compound, theory, remark, result
hexagonal Ti2AlC(0001)/orthorhombic Ag3PSe4(010) interface, r2SCAN+rVV10, -, minimum atom–atom distance between film and substrate 2.41 Å; interfacial dipole 0.0954 eV
cubic GaSb(110)/orthorhombic Ag2O3(010) interface, r2SCAN+rVV10, -, work of separation per unit area 4.59 J m-2; minimum atom–atom distance between film and substrate 1.79 Å; interfacial dipole -1.39 eV
cubic SrTiO3(110) with an orthorhombic Sc2Se3(001) overlayer, r2SCAN+rVV10 with HSE06 band edges, -, VBM of Sc2Se3 relative to SrTiO3 1.73 eV; CBM of Sc2Se3 relative to SrTiO3 -0.352 eV
tetragonal WSi2(101)/orthorhombic LaYO3(001) interface, r2SCAN+rVV10, this method failed a lab check: work of separation, work of separation per unit area 1.71 J m-2